Calculated properties

gas-phase reaction MoBr5 + SiH4 → MoHBr4 + SiH3Br
functional: r²SCAN-D4//PBE0-D3(BJ)
remark: not checked against measurements
activation enthalpy at 298 K (one step, from separated reactants): 52.3 kJ/mol

low-k organosilicate glass (SiCOH) with a 1:3 CH3:Si ratio (Si<sub>30</sub>C<sub>10</sub>O<sub>55</sub>H<sub>30</sub> supercell), one CO molecule
functional: PBE0-D3(BJ) on r²SCAN+rVV10 geometries
remark: not checked against measurements; the glass is a bond-switching model; in some cells the gas only turns or shifts at the saddle, or the top is approximate, as no saddle converged, or a lower site may be missing, or a lower path may be missing
barrier to diffusion (highest point of the easiest path through the glass, relative to the lowest site, median over 5 cells): 0.77 eV

substitutional tungsten (W_In) with additional hydrogen near the a-HfO<sub>2</sub>/a-In<sub>3</sub>GaZn<sub>2</sub>O<sub>8</sub> heterointerface, 1.3 angstroms inside the In<sub>3</sub>GaZn<sub>2</sub>O<sub>8</sub> (amorphous) from interface 1
functional: HISS
remark: one site in one model; shallow levels aren't counted; includes a wider rearrangement of the stack; its depth differs with its charge
stable charge with the Fermi level at the VBM of amorphous In3GaZn2O8: 4 e
stable charge with the Fermi level at the CBM of amorphous In3GaZn2O8: 3 e

wurtzite Al<sub>0.67</sub>Sc<sub>0.33</sub>N doped with 8.33% Ga on the cation sites, (0001) film, -1% epitaxial strain, one Al<sub>28</sub>Sc<sub>16</sub>Ga<sub>4</sub>N<sub>48</sub> SQS supercell
functional: DFT-r2SCAN
remark: not checked against measurements
static permittivity perpendicular to c (at fixed strain): 9.50
static permittivity along c (at fixed strain): 12.32

amorphous Ga-Zn-O with Ga:Zn = 1:2, O atom (bonded to 2 Ga; to 2 Ga and 1 Zn without the defect; 1.43 Å from the defect) at interstitial H (charge -1; as a hydroxyl; nearest metals Zn at 2.3 Å, Zn at 2.4 Å, Ga at 2.6 Å, Ga at 2.6 Å and Ga at 2.9 Å)
functional: DFT-r2SCAN
remark: not checked against measurements; a learned potential made the glass; metals trap two of the electrons, and in HSE06 such forms are almost never as stable as charge +1; without the cell's charged background, about 0.2 eV higher per unit of positive charge; with the core hole its sign may differ
initial-state O 1s binding-energy shift (relative to its element's mean in the defect-free film): -0.54 eV
initial-state O 1s binding-energy shift (relative to the same atom without the defect): -0.93 eV

Os in P6<sub>3</sub>/mmc, one hydrogen atom captured by a single vacancy, H coordinated by 3 Os
functional: DFT-r2SCAN
remark: rough, from a coarse k-mesh
relaxation volume: -2.5 Å³

clean Ru(0001), RuO4 adsorbed on a full inhibitor layer of hexafluoroacetylacetone (enol) (bound by Hhfac → C5HO2F6* + ½ H2; 2.5 per nm²), less one molecule per cell,, 1.57 nm² surface unit cell
functional: optB88-vdW//r²SCAN+rVV10
remark: not checked against measurements
molecular adsorption energy (negative if bound): -4.07 eV

Co in P6<sub>3</sub>/mmc, brittle cleavage along a (0001) sheet of Mo solutes occupying Co lattice sites, Mo coverage 4.78 atoms nm⁻² or 1 per 4 primitive 1×1 cells, no net cell charge, cleavage through a 1.98 Å interlayer gap
functional: RPBE on rescaled PBEsol geometries
remark: not checked against measurements
change in the rigid work of separation per Mo atom (from the pure crystal's): 0.16 eV
peak traction (in rigid separation, estimated at PBEsol's peak opening): 29.4 GPa
relative change in the peak traction (from the pure crystal's, estimated at PBEsol's peak opening): 1.5 %

NbBe12 in I4/mmm, r2SCAN structure
functional: r²SCAN + spin-orbit coupling
product ρλ of resistivity and mean free path (constant mean free path, along a): 20.6 ×10⁻¹⁶ Ω m²
product ρλ of resistivity and mean free path (constant mean free path, along c): 11.1 ×10⁻¹⁶ Ω m²
product ρλ of resistivity and mean free path (constant mean free path, from the conductivity's mean over directions): 16.0 ×10⁻¹⁶ Ω m²

second intermediate in the aqueous cleavage of the Si-Si bond of Si(SiH3)2(OH)-SiH3 (a cluster model of silicon) by F⁻, 2 further explicit waters, etchant at 1 mol/L, associative path; at this point: with the bond broken and a new group on the center
functional: B3LYP-D4/C-PCM
Si-Si distance (bond to the leaving group): 4.084 Å
Si-F distance (new bond): 1.646 Å
angle between the new bond and the bond to the leaving group: 108 degrees

alpha-Al2O3 in R-3c, C on O's site next to a vacancy of O, charge -1, spin 1/2, about C1 symmetry, nucleus: Al with 5 O at 1.86 to 1.97 Å, with the most spin
functional: DD-PBE0 on HSE06 geometries
quadrupole coupling eQVzz/h of ²⁷Al: 4.08 MHz
net spin on the atom (in its Voronoi cell): 0.290 electrons

bare α-quartz SiO2(0001), closed by siloxane bridges, etch step (*O)4Si + HF(g) + HF(g) → (*O)3SiF + *OH + HF(g) (HF breaking the Si-O back bond, with a second HF as the proton's relay), 1.44 nm² supercell
functional: HSE06-D3(BJ)//r²SCAN+rVV10
remark: one edge is a state of the slab's back
theoretical gap of the thin slab with its surface states (before the step): 7.71 eV
highest occupied level of the slab (before the step, relative to vacuum): -9.71 eV
lowest unoccupied level of the slab (before the step, relative to vacuum): -2.00 eV
theoretical gap of the thin slab with its surface states (after the step, with any gaseous product gone): 7.43 eV
highest occupied level of the slab (after the step, with any gaseous product gone, relative to vacuum): -9.56 eV
lowest unoccupied level of the slab (after the step, with any gaseous product gone, relative to vacuum): -2.13 eV

4H-SiC, copper at the silicon position (CuSi), 4H polytype, charge -1, spin 1, on the hexagonal site of Si, about C3v symmetry, nucleus: Si with 4 C at 1.85 to 1.90 Å, 3.06 Å from the atom with the most spin, mean of 6 alike
functional: PBEsol on HSE06 geometries
remark: not fully relaxed; the isotropic part lacks core polarization
isotropic ²⁹Si hyperfine coupling a: 1.91 MHz
axial ²⁹Si hyperfine coupling b (A∥ = a + 2b): -0.69 MHz

tetragonal (P42/nmc) Hf0.5Zr0.5O2 with Ta on 6.25% of the cation sites and N on 3.12% of the anion sites, stress-free, one quasi-random Hf15Zr15Ta2O62N2 cell
functional: DFT-HSE06
remark: the same calculation in r2SCAN+rVV10 missed its lab check; the tetragonal cell is distorted, and is tetragonal only on average; the cell is held, and may deform if free; functionals disagree widely
mean static permittivity (at fixed strain): 35.4
lowest principal static permittivity (at fixed strain): 19.5
middle principal static permittivity (at fixed strain): 38.5
highest principal static permittivity (at fixed strain): 48.2

F adatom on Ir(211) already carrying 16.4 B atoms/nm², 1.09 nm² surface supercell
functional: optB88-vdW//rev-vdW-DF2
remark: the same calculation in rev-vdW-DF2 missed its lab check on clean surfaces
adsorption energy (negative if bound): -5.53 eV
change in adsorption energy from the clean surface (positive if weaker): -1.32 eV

isolated Cu adatom at an Mg-alloyed A-type step edge on Cu(111) (Mg in alternate edge sites)
functional: RPBE
remark: the same calculation in r2SCAN+rVV10 missed its lab check on metal adatoms; the adatom is metastable, as it's lower once it enters or rearranges the surface; the added element's arrangement is assumed
adsorption energy at the step's foot, from the free atom (negative if bound): -2.804 eV

the gas-phase ion-pair formation e⁻ + C2N2 → NCC⁻ + N⁺ + e⁻, parent molecule: cyanogen
functional: PBE0-D3(BJ)//ωB97X-D3(BJ)
remark: not checked against measurements
thermochemical threshold energy at 0 K: 20.34 eV

clean Pt(111), one impact of a neutral 14.3 eV Xe atom, 45° off normal, 0 K slab, initial line of flight 1.09 and 1.00 Å from two Pt atoms of the top layer, depth z positive into the slab from the outermost host atom
functional: r²SCAN molecular dynamics
remark: one trajectory, not a mean
depth of the projectile (at 1.3 fs): -4.33 Å
depth of the projectile (at 16.5 fs): -3.84 Å
depth of the projectile (at 30.6 fs): -3.37 Å
depth of the projectile (at 44.8 fs): -2.91 Å
depth of the projectile (at 59 fs): -2.46 Å
depth of the projectile (at 73.7 fs): -2.02 Å

a stack of HfO2 on Si(001), interface 2, the lower (001) face of Si against HfO2
functional: DFT-r2SCAN
remark: one small model of the interface; the same calculation in HSE06 missed its lab check
valence band offset (VBM of Si less that of amorphous HfO2): 2.34 eV
conduction band offset (CBM of amorphous HfO2 less that of Si): 1.34 eV

TiCl<sub>4</sub> on free-standing monolayer MoS<sub>2</sub> with 1/16 of the top-layer S atoms removed, coverage 0.72 × 10¹⁴ cm⁻², molecular state
functional: rev-vdW-DF2//r²SCAN+rVV10
remark: not checked against measurements
adsorption energy (negative if bound): -0.45 eV

monoclinic HfO<sub>2</sub>, copper interstitial (Cu<sub>i</sub>), charge +2, spin 1/2, about Ci symmetry, nucleus: Hf with 7 O at 2.02 to 2.29 Å, 3.29 Å from the atom with the most spin, mean of 2 alike
functional: r²SCAN on HSE06 geometries
net spin on the atom (in its Voronoi cell): 0.001 electrons

antiparallel-stacked SnSe<sub>2</sub> bilayer in the AbC AcB configuration, bottom-up stacking notation, uppercase anions
functional: optB86b-vdW
remark: not checked against measurements
valence band maximum relative to the vacuum above: -6.027 eV
conduction band minimum relative to the vacuum above: -5.477 eV

Mo in place of one Si atom in the top plane of the Si-terminated C49-TiSi2(021) surface, axes a < c < b
functional: BEEF-vdW on rescaled rev-vdW-DF2 geometries
remark: the same calculation in rev-vdW-DF2 missed its lab check on pure metals; the real surface would probably be partly covered by its own adatoms; metastable, as the impurity lies lower away from the site
substitution energy (Mo taken from solid Mo, Si returned to solid Si): 1.83 eV
segregation energy (from the like site 5.4 Å deep, negative if this site is favored): 0.37 eV

Ta in Im-3m, free-standing 1.81 nm thick (111) film, 19 atomic layers, 300 K, current along [1-21]
functional: RPBE on rescaled r²SCAN geometries
remark: not checked against measurements; functionals differ widely on its moments
ballistic conductance per width (Fermi level shifted by -0.2 eV): 18.2 G₀/nm
ballistic conductance per width (Fermi level shifted by -0.1 eV): 16.6 G₀/nm
ballistic conductance per width (Fermi level shifted by +0.1 eV): 14.9 G₀/nm
ballistic conductance per width (Fermi level shifted by +0.2 eV): 13.7 G₀/nm